Crystal, Space group, Method, Formation energy from the elements [eV per atom]
Al₅GaAs₆, "Pmm2, no. 25", PBEsol, -0.41
LuAlO₃ (LuAP), "R3c, no. 161", MACE-MPA-0 (machine-learned potential), -3.47
W3CrO12, Pmm2, PBE, -1.97
AlGaN₂, "R3m, no. 160", PBEsol, -1.05